DFT results

compound, symmetry, functional, result, experiment
orthorhombic CaGe2O5, -, DFT (r2SCAN), density 5.08 g/cm³; energy above competing phases -12 meV/atom; cohesive energy 5.29 eV/atom, CaGe2O5 (phase not stated): density 4.86 g/cm³
SeS (selenium monosulfide), P4/nmm, r²SCAN+rVV10, density 3.74 g/cm³; cohesive energy 2.68 eV/atom; states at Fermi level 0.329 per eV per atom, SeS (phase not stated): density 3.29 g/cm³
KMgH3 (potassium magnesium hydride), Cmcm, DFT (r2SCAN), density 1.19 g/cm³; energy above competing phases 94 meV/atom; cohesive energy 2.18 eV/atom, -
Sc7O2N5, R-3m, DFT (r2SCAN), density 4.38 g/cm³; energy above competing phases 10 meV/atom; cohesive energy 6.67 eV/atom; states at Fermi level 0.17 per eV per atom, -